Computed values

Within HSE06-D3(BJ)//r2SCAN+rVV10, the reaction [C2H3O2]* + WCl5 → Cl* + [C2H3O2]WCl4 at a full inhibitor layer of acetic acid (bound by AcOH + OH* → C2H3O2* + H2O; 3.4 per nm²) on a-SiO₂ slab with 4.1 surface OH per nm² (1.45 nm² cell) (remark: not checked against measurements; an unconfirmed saddle; one patch of a glass that a learned potential made; the slab has a lower form) is found to have an apparent barrier (transition state vs. separated reactants) of 0.55 eV and an activation energy from the adsorbed state of 1.83 eV.